Crystal  Space group  Case  Theory  Remark  Result
RbIrTe2  R-3m  -  PBEsol  -  elastic tensor component C33 52.85 GPa; elastic tensor component C44 22.49 GPa; ν_VRH 0.269; polycrystalline longitudinal sound velocity 3.307 km/s; shear sound speed (polycrystalline) 1.860 km/s; ΘD (elastic) 201.6 K
inverse Heusler Fe2CoGe  -  Ru dopant on a Fe site (Ru_Fe) (next to 4 Co and 4 Fe), 1 of 16 replaced  r2SCAN  -  a 5.714 Å; average distance from the dopant site to its 8 nearest neighbors 2.510 Å; relative change in mean atomic volume 1.339 %
orthorhombic Ca2Pd2Cu  Fdd2, #43  -  PBEsol  without LO-TO splitting  maximum zone-center phonon frequency (no LO-TO splitting) 251 cm-1
cubic ZrCo4Cu  F-43m, #216  Pd dopant on a Cu site (Pd_Cu), 1 of 4 replaced  BEEF-vdW  -  DOS within ~0.4 eV of EF 1.197 states/eV per atom; spin polarization near EF -67.11 %; total magnetic moment per cell 19.61 Bohr magnetons; max. atomic spin moment ms 1.387 Bohr magnetons
orthorhombic Si4C3Ge  Pmn21, #31  P dopant on a C site (P_C) (site 1 of 3), 1 of 12 replaced  r2SCAN  -  a 3.298 Å; cell parameter along the b axis 5.780 Å; unit cell dimension c 10.94 Å; average distance from the dopant site to its 4 nearest neighbors 2.204 Å; relative change in mean atomic volume 4.115 %
orthorhombic CaIr2In2  Fmmm, #69  -  PET-OMAD-S (machine-learned potential)  -  volume 21.3 Å³/atom
CdI2-type hafnium(IV) telluride  -  -  r²SCAN-L  -  DOS within ~0.4 eV of EF 0.215 states/eV per atom
tetragonal magnesium germanium diphosphide (MgGeP2)  I-42d, #122  Rh dopant on a Ge site (Rh_Ge), 1 of 8 replaced  optB88-vdW  doubtful: the moment doesn't fit the electron count, so bands are partly filled on this k-mesh  total magnetic moment per cell 0.897 Bohr magnetons; max. atomic spin moment ms 0.268 Bohr magnetons
monoclinic trisodium hexafluoroferrate  -  neutral Fe vacancy defect (Vac_Fe), supercell of 40 atoms  HSE06  doubtful  computed largest Eg near the Fermi energy 1.333 eV
CoPt2Cu  -  (110) film, about 8 Å thick, with Al for the outermost Co  HSE06  -  computed Eg 0.00 eV
trigonal LaSnSbO6  P312, #149  (11-20)-oriented surface, 10.7 Å thin film  HSE06  -  EA 3.90 eV
Pt2SnBi  P-6m2  (11-20) surface, 4.2 Å film  optB86b-vdW  doubtful  work function Φ 4.21 eV